Pt6PdAl (P4/mmm); AM05; electronic density of states near the Fermi level (within about 0.4 eV) 0.954 states/eV per atom
Fe3Co2Ni7 (Pm), Ag substituting for Ni (site 3 of 4), 1 in 14; HSE12 (remark: doubtful: the cells may be in different spin or electronic states, so their differences needn't come from the stated change); electronic density of states near the Fermi level (within about 0.4 eV) 0.141 states/eV per atom; spin polarization near EF 20.92 %; M_tot per cell 37.9 μB; max. atomic spin moment ms 3.486 μB
Ti3Nb3Ge4 (C2); HSE; electronic density of states near the Fermi level (within about 0.4 eV) 0.292 states/eV per atom
Mg2TaPd9 (P4/mmm); r²SCAN; electronic density of states near the Fermi level (within about 0.4 eV) 0.659 states/eV per atom
La5SnGe2 (Fmmm); HSE; electronic density of states near the Fermi level (within about 0.4 eV) 0.921 states/eV per atom
V4NiGaC2 (P-6m2), Si substituting for Ga, 1 in 4; TM; electronic density of states near the Fermi level (within about 0.4 eV) 0.619 states/eV per atom
NbRu3Al2 (P4/mmm), aluminum-site gallium (Ga_{Al}), 1 out of 8; r²SCAN+D3(BJ); electronic density of states near the Fermi level (within about 0.4 eV) 0.405 states/eV per atom
PdGa4Al (I4/mcm), Cd substituting for Al, 25% Cd; HISS (remark: doubtful); electronic density of states near the Fermi level (within about 0.4 eV) 0.234 states/eV per atom
2H-niobium(IV) sulfide (P63/mmc), sulfur-site phosphorus (P_{S}), dopant: P, 6.25%; HSE06+D3(BJ) (remark: doubtful: the cells may differ in a second way, such as a distortion that only some of them made, so their differences needn't come from the stated change); electronic density of states near the Fermi level (within about 0.4 eV) 0.376 states/eV per atom
SrMg2Cu2Sn2 (R-3m); DFT-LDA; electronic density of states near the Fermi level (within about 0.4 eV) 0.227 states/eV per atom
Ta4Nb3VC8 (P2/m), neutral C interstitial, 32-atom cell; r²SCAN; electronic density of states near the Fermi level (within about 0.4 eV) 0.341 states/eV per atom
Sc5Bi4Te (I4/m), neutral bismuth vacancy (V_{Bi}), calculated in a cell of 30 atoms; GGA-PBEsol; electronic density of states near the Fermi level (within about 0.4 eV) 0.453 states/eV per atom